Simulation summary

We ran PBEsol+D3 on BaN6 [P21/m, #11] and found that its calculated minimum direct band gap is 3.652 eV.
We ran EAM (force field) on CoAg3Al3 [R3m] and found that its elastic modulus C44 is 31.40 GPa, its Poisson's ratio (Voigt–Reuss–Hill average) is 0.351, its polycrystalline longitudinal sound velocity is 4.806 km s⁻¹, its polycrystalline shear wave velocity is 2.304 km s⁻¹ and its Debye temperature derived from elastic moduli is 306.4 K.
We ran SCAN on C15 Cr2Nb [Fd-3m, #227] and found that its electronic density of states near the Fermi level (within about 0.2 eV) is 1.046 states/eV per atom.
We ran DFT-PBEsol on BaCaMg4As4 [Cmmm] (remark: doubtful: the gap is so narrow that the bands may be inverted) and found that its hole effective mass mh* harmonically averaged over directions is 0.396 m₀.